Compound  Space group  System  Theory  Remark  Result
trigonal Ga2InN4Y  P3m1  -  DD-PBE0  -  calculated direct band gap 1.845 eV
rhombohedral Pd3Se2  R32  at 7.5 GPa  HSE06  -  D(E) averaged from about 0.2 eV below to about 0.2 eV above EF 0.275 states/eV per atom
AgAuS  P21/m  -  SevenNet-l3i5+D3(BJ) (machine-learned potential)  -  enthalpy of formation -0.01 eV/atom
rhombohedral CCl6In4O  R3m  -  HSE06+D3(BJ)  -  V/N 29.7 Å³/atom
hexagonal Hf2NPb  P6_3/mmc  -  r2SCAN  without LO-TO splitting  highest phonon wavenumber at q = 0 (without LO–TO splitting) 508 cm-1
tetragonal HfO4Zr  P-4m2  -  r2SCAN  -  V/N 11.1 Å³/atom
cubic AlAuLiY  F-43m  -  vdW-DF  doubtful: the gap is so narrow that the bands may be crossed or inverted  calculated direct band gap 0.892 eV
trigonal Pb2S2SnTe  P-3m1  +2.4% uniaxial strain along [0001]  SCAN  -  V/N 28.4 Å³/atom
monoclinic Hf3S8Zr  Pm  -  PET-MAD-S 1.6+D3(BJ) (machine-learned potential)  -  highest zone-center phonon frequency of the computed cell 341.2 cm-1; E_mix (ref. HfS2 and ZrS2, both R-3m) -0.383 meV/atom
rhombohedral MgTe4Zn3  R3m  -  HSE06  -  ρ_calc 5.031 g/cm³; mean nearest-neighbour (NN) spacing 2.675 Å; a-axis length 4.394 Å; lattice constant c 43.29 Å; mean Te-site bond distance (CN = 4) 2.696 Å
monoclinic BaN2S2Sr4  C2/m  -  PBEsol  -  lowest optical phonon frequency at Γ (imaginary shown as negative) 39.86 cm-1
cubic GeO5Sr3  P-43m  -  r2SCAN  without LO-TO splitting  highest phonon wavenumber at q = 0 (without LO–TO splitting) 767 cm-1
tetragonal In3P2Sb  I-4m2  -  PBEsol  -  lowest optical phonon frequency at Γ (imaginary shown as negative) 39.95 cm-1; average lattice thermal conductivity at 300 K 12.30 W/m-K; 300 K lattice thermal conductivity (LTC) transverse to the c axis 14.25 W/m-K; κl,avg (300 K, no isotope scattering) 12.35 W/m-K
CdZnSSe  P-4m2  -  PBEsol  doubtful  static dielectric constant 10.4
V2ZnN  P63/mmc  -  r2SCAN  -  phonon-induced electrical resistivity parallel to the basal plane at 300 K 36.15 μΩ-cm; phonon resistivity ρph parallel to c at T = 300 K 40.97 μΩ-cm; λ 0.551; electron mean free path at 300 K 3.502 nm
trigonal GeMgSe2  P-3m1  -  r2SCAN  -  me* 0.17 m_e